Calculated properties

[RPBE on rescaled r2SCAN geometries] triniobium aluminide (space group Pm-3n, no. 223), unsupported nanowire of diameter 0.92 nm with its axis along [110], made, 28 atoms per repeat, as Al7Nb21 (remark: functionals differ widely on its moments): largest local magnetic moment on any atom = 0.16 μ_B, minimum atomic magnetic moment m_min (negative when opposite to the largest moment) = -0.02 μ_B, Σμ_i over all atoms in the 28-atom cell = 0.69 μ_B